Simulation summary

Compound, System, Theory, Remark, Result
"silanol-terminated SiO2(101) in the α-cristobalite structure, αOH = 4.9 OH/nm² (single silanols only)", "reaction O-SiMe2(NMe2)* + H → O-SiMe2* + HNMe2 (ligand's removal by a hydrogen atom; following O-H* + SiMe2(NMe2)2 → O-SiMe2(NMe2)* + HNMe2; the grafted Si is bonded to one O of the surface), 1.63 nm² supercell", HSE06-D3(BJ)//r2SCAN+rVV10 with a ωB97M-V cluster correction, not checked against measurements; the saddle covers only part of the step, overall energy barrier including desorption (largest rise from any state to a later one) 0.54 eV
N in-diffusion at Ir(211) (stepped surface), "1.4 N nm⁻², initial state: lowest-energy site ≤ 2.15 Å deep, final state: lowest-energy site 2.15–4.3 Å deep", BEEF-vdW on rescaled rev-vdW-DF2 geometries, -, overall activation barrier Ea (not ZPE-corrected) 2.68 eV
"fluorinated α-Al2O3(0001), with 15.3 F per nm²", "ligand transfer F* + AlCl(CH3)2 → Cl* + AlF(CH3)2, which hands Cl to a top Al atom (originally bonded to 3 O and 3 F; already with 1 Cl in place of as many F), 1.37 nm² cell", HSE06-D3(BJ)//r2SCAN+rVV10, r2SCAN+rVV10 missed its lab check on barriers; a lower path may exist; a surface atom is also pulled from its site; the product has a lower form, overall barrier including desorption (largest rise from any state to a later one) 2.61 eV
fluorinated rutile TiO2(110) surface with 5.2 terminal and 5.2 bridging F atoms per nm², "etch step *TiF + *O + HF(g) + HF(g) → *TiF-F + *O-H + HF(g) (HF splitting its H-F bond over TiF and O, with a second HF as the proton's relay), 1.15 nm² supercell", RPBE//r2SCAN+rVV10, "not checked against measurements; a better way to the gas may need less; sensitive to the slab's thickness; the surface is metastable, as it has a lower form", overall barrier including desorption (largest rise from any state to a later one) 1.44 eV